TlPdTc2O8 (P-1) was studied in r2SCAN shifted to the HSE06 gap, where its n(589 nm, E nearly ⊥ ac) equals 2.57, its index of refraction at 6° to the a-axis for a wavelength of 589 nm equals 2.43 and its refractive index at 589 nm at 8° to the c axis equals 2.61.

RhPd5Pt4 (C2/m) was studied in DFT (r2SCAN), where its principal component of the electric field gradient at the rhodium site equals -1.29 ×10²¹ V/m² and its electric field gradient asymmetry η at the rhodium nucleus equals 0.13.

Within r2SCAN+U, KCuCrF6 (Pnma) is found to have an absolute value of the nuclear quadrupole coupling constant of copper of 138 MHz, a highest nuclear quadrupole resonance frequency of copper of 70.2 MHz, a principal component of the electric field gradient at the chromium site of 3.61 ×10²¹ V/m², an electric field gradient asymmetry η at the chromium nucleus of 0.17, an absolute value of the nuclear quadrupole coupling constant of chromium of 13.1 MHz and a highest nuclear quadrupole resonance frequency of chromium of 6.57 MHz.

Within DFT (r2SCAN), In5Ga2Sn (P-1) is found to have an ε2 at 3 eV excluding the intraband (Drude) term of 6.4 and an ε2 at 5 eV excluding the intraband (Drude) term of 1.4.

BaNiZrS3 (Cmcm) was studied in DFT (r2SCAN), where its orbital-resolved DOS at EF for Ba 5d (eV⁻¹ per Ba atom) equals 0.052, its orbital-resolved DOS at EF for Ni 3d (eV⁻¹ per Ni atom) equals 0.31, its orbital-resolved DOS at EF for Zr 4d (eV⁻¹ per Zr atom) equals 0.22 and its orbital-resolved DOS at EF for S 3p (eV⁻¹ per S atom) equals 0.047.

Within DFT (r2SCAN), La2PdAu3Zn4 (P-4m2) is found to have a g(EF) of 0.62 per eV per atom.

Ca2Pd2Au15 (R-3m) was studied in DFT (r2SCAN), where its mean atomic volume equals 19.3 Å3/atom.

Within DFT (r2SCAN), paraelectric KH2AsO4 is found to have a closest H–O contact distance of 1.20 Å, a closest As–O contact distance of 1.69 Å and a closest K–O contact distance of 2.80 Å.

Pd4Ag4Au5 (I4/m) was studied in DFT (r2SCAN), where its volume-normalised absorption cross-section of a small spherical particle in water over 400–700 nm equals 22 μm²/μm³ and its volume-normalised absorption cross-section of a small spherical particle in water over 700–1350 nm equals 4.7 μm²/μm³.

Within DFT (r2SCAN), TaFe2Pd (P4/mmm) is found to have a wavelength of the dip in reflectivity of 400 nm and a dip reflectance of 56 %.

Ti3Ir2Au (P4/mmm) was studied in DFT (r2SCAN), where its average Bader charge of Ti equals 1.46 e, its average Bader charge of Ir equals -1.58 e and its average Bader charge of Au equals -1.22 e.

Within DFT (r2SCAN), Na2ReF6 (P42/mnm) is found to have an in-plane (ab) hole effective mass of 12 m0.

BaIrAs (P213) was studied in r2SCAN+rVV10, where its closest Ir–As contact distance equals 2.39 Å and its closest Ba–Ir contact distance equals 3.16 Å.

Within DFT (r2SCAN), CsCaVO4 (P21/m) is found to have a mean atomic volume of 18.7 Å3/atom.

Within r2SCAN+rVV10, Ba2Bi3 (Pnna) is found to have a dNN(Bi–Bi) of 3.07 Å and a closest Ba–Bi contact distance of 3.57 Å.

Within r2SCAN+rVV10, BaB2Te2S6 (P-1) is found to have a shear modulus of 7.3 GPa, a Young modulus of 19.4 GPa, a Poisson coefficient of 0.34, a calculated density of 3.43 g/cm3, a bulk modulus of 17.9 GPa and a universal elastic anisotropy (AU) of 3.3.